Computed values

| formula | space group | system | functional | result |
|---|---|---|---|---|
| Ir | Fm3̄m, no. 225 | P solute substituting for Ir at the 60° dislocation with Burgers vector 1/2⟨110⟩, b = 1/2⟨110⟩, ξ ∥ ⟨110⟩, (111) glide plane, defect repeated periodically every 8.1 Å along the line | DFT-PBEsol | distance of the lowest-energy site from the dislocation core centre 3.3 Å |
| Pd | Fm3̄m, no. 225 | substitutional W on the Pd site at the 1/2⟨110⟩ edge dislocation, b = 1/2⟨110⟩, ξ ∥ ⟨112⟩, (111) glide plane, defect repeated periodically every 9.5 Å along the line | DFT-PBEsol | distance of the lowest-energy site from the dislocation core centre 4.4 Å; excess Voronoi volume of the lowest-energy site, evaluated in the undecorated dislocation core 3.8 % |